Simulation summary

compound	space group	functional	result
Zr₂CI₂	P3̄m1, No. 164	HSE06	calculated electronic band gap E_g with SOC included 0.00 eV
SrPuGeO₅	C2/c, No. 15	HSE06	calculated band gap 3.08 eV
Ag₃TeF₇	Cmc2₁, No. 36	r²SCAN	cell volume per atom 16.4 Å³ per atom
ZrV2Al5	I4/mmm	r²SCAN	unscreened intraband plasma energy 3.00 eV; lowest principal unscreened plasma frequency 2.20 eV; energy of the lowest-lying plasmon 17.04 eV; solar energy absorption of an opaque layer 44 %; VLT (10 nm film) 21 %; bandwidth of hyperbolic dispersion 0.00 eV
Ba₂Ir₂Si₂B	C2/m, No. 12	r²SCAN	colour parameter L* 66; colour parameter a* 5; colour coordinate b* -2; C* 6
CsRbMgPb	P2₁/m, No. 11	r²SCAN	formation enthalpy -0.24 eV/atom
Ca₂NiIrO₆	C2/m, No. 12	r2SCAN+U	hull distance 26 meV per atom; crystal density 6.21 g/cm³; formation energy with SOC -2.007 eV/atom
Na3MnOS3	Cmc21	r²SCAN	formation enthalpy -1.23 eV/atom
Na₂VCl₆	P2₁/c, No. 14	r2SCAN+U	total magnetic moment per atom 0.11 μB per atom
CuAsBr	R3̄m, No. 166	r2SCAN+rVV10	absorption cross section per unit volume of a small sphere in water from 400 to 700 nm 8.7 μm²/μm³; absorption cross section per unit volume of a small sphere in water from 700 to 1350 nm 4.4 μm²/μm³
ScNiRhAu	Pmmm, No. 47	r²SCAN	calculated band gap 0.00 eV
Ce₂InS₅	Pbam, No. 55	r²SCAN	per-atom electron population of the occupied Ce(5d) states 1.9; per-atom electron population of the occupied Ce(4f) states 1.1; centre of gravity of the occupied Ce 4f states with respect to the Fermi energy -0.79 eV; per-atom electron population of the occupied In(5s) states 0.9; centre of gravity of the occupied In 5s states with respect to the Fermi energy -6.30 eV; per-atom electron population of the occupied In(5p) states 1.5
TiCo₄Ga	F4̄3m, No. 216	r²SCAN	electronic DOS at the Fermi energy 1.36 per eV per atom
Cs2CuVCl6	P-3m1	r2SCAN+U+rVV10	magnetic moment at the Cu site -0.10 μB; magnetic moment at the V site 1.82 μB
Ti₈CN₂	C2/m, No. 12	r²SCAN	per-atom electron population of the occupied Ti(3d) states 2.8; centre of gravity of the occupied Ti 3d states with respect to the Fermi energy -1.66 eV; per-atom electron population of the occupied C(2p) states 3.4; centre of gravity of the occupied C 2p states with respect to the Fermi energy -3.44 eV; per-atom electron population of the occupied N(2p) states 4.2; centre of gravity of the occupied N 2p states with respect to the Fermi energy -5.29 eV
LaYAg₄	Cmmm, No. 65	r²SCAN	11 component of the elastic stiffness tensor in Voigt notation 121 GPa; 12 component of the elastic stiffness tensor in Voigt notation 62.8 GPa; 13 component of the elastic stiffness tensor in Voigt notation 23.8 GPa; 22 component of the elastic stiffness tensor in Voigt notation 112 GPa; 23 component of the elastic stiffness tensor in Voigt notation 65.9 GPa; 33 component of the elastic stiffness tensor in Voigt notation 121 GPa
CaSe₂O₅	Pbcn, No. 60	r²SCAN	avg. Bader charge (Ca) 1.66 e; avg. Bader charge (Se) 2.08 e; avg. Bader charge (O) -1.16 e
Cs4InSbBr12	P4/mmm	r2SCAN+rVV10	formation enthalpy -1.39 eV/atom
Sr₆Bi₂O₁₁	P1, No. 1	r2SCAN+SOC	r2SCAN-calculated gap including spin-orbit effects 2.08 eV
Pd₂AgBi	Fm3̄m, No. 225	r²SCAN	interband contribution to ε_2 at 0.5 eV 29; interband contribution to ε_2 at 0.75 eV 38; interband contribution to ε_2 at 1 eV 21; interband contribution to ε_2 at 1.25 eV 15; interband contribution to ε_2 at 1.5 eV 12; interband contribution to ε_2 at 2 eV 10
Sc₄Co₂Ir	R3̄m, No. 166	r2SCAN+SOC	Co orbital moment for magnetization along the a axis 0.044 μB; Ir orbital moment for magnetization along the a axis 0.011 μB; Co orbital moment for magnetization along [0.50 1 0.26] 0.045 μB; Ir orbital moment for magnetization along [0.50 1 0.26] 0.011 μB
NaIn₅I₆	C2/m, No. 12	r2SCAN+rVV10	cell volume per atom 39.5 Å³ per atom
Y₂Ni₄SbAs₃	P4̄m2, No. 115	r²SCAN	interband contribution to ε_2 at 0.5 eV 69; interband contribution to ε_2 at 0.75 eV 38; interband contribution to ε_2 at 1 eV 24; interband contribution to ε_2 at 1.25 eV 20; interband contribution to ε_2 at 1.5 eV 14; interband contribution to ε_2 at 2 eV 18
Cr₅Os	P4/mmm, No. 123	r²SCAN	maximum ρλ over the transport axes 27.5 ×10⁻¹⁶ Ω m²; charge-current spin polarization P_j 10 %
Ba₃TiSb₃	Cmce, No. 64	r2SCAN+rVV10	calculated band gap 0.40 eV
Fr₃H₂I	P3̄m1, No. 164	r2SCAN+rVV10	hull distance 44 meV per atom; crystal density 5.41 g/cm³; formation energy with SOC -0.688 eV/atom
Sr2ScSbO6	P21/c	r²SCAN	mean Sr Bader volume 16.1 Å³; mean Sc Bader volume 8.1 Å³; mean Sb Bader volume 8.6 Å³; mean O Bader volume 13.6 Å³
Rb₃CaV₂O₈	C2/m, No. 12	r²SCAN	VB1–VB2 splitting in the spin channel of the VBM 0.00 eV
Ra2Mn3Sb2O2	I4/mmm	r²SCAN	cell volume per atom 23.2 Å³ per atom
La₄C₅Cl₂	C2/m, No. 12	r²SCAN	avg. Bader charge (La) 1.74 e; avg. Bader charge (C) -1.06 e; avg. Bader charge (Cl) -0.83 e
BaSrCuO₃	C2/m, No. 12	HSE06	calculated band gap 2.73 eV
Pd₂MnSi	Cmcm, No. 63	r²SCAN	interband contribution to ε_2 at 3 eV 11; interband contribution to ε_2 at 5 eV 8.2